LDA predicts that B1 SSc (+2% biaxial strain parallel to (001), zero out-of-plane strain) has an electronic DOS in a window of about ±0.2 eV centered on the Fermi energy of 0.578 states/eV per atom and an average Fermi velocity of 6.715 10⁵ m/s. r²SCAN+D3(BJ) predicts that InN4Sc2Y [I-4m2] (remark: without LO-TO splitting) has an ω_max(Γ) of 529 cm⁻¹.